Simulation summary

Lu<sub>2</sub>Ni<sub>2</sub>In (P4/mbm, #127), after r2SCAN structural relaxation by r2SCAN + spin-orbit coupling → mean Fermi velocity 4.56 ×10⁵ m/s
antiperovskite Ca3NTl, r2SCAN structure by HSE06 → mean Fermi velocity 6.25 ×10⁵ m/s
LiBi (P4/mmm, #123), after r2SCAN structural relaxation by r2SCAN + spin-orbit coupling → mean Fermi velocity 12.5 ×10⁵ m/s
Zr<sub>5</sub>Pb<sub>3</sub>Si (P6<sub>3</sub>/mcm, #193), after r2SCAN structural relaxation by HSE06 → mean Fermi velocity 3.95 ×10⁵ m/s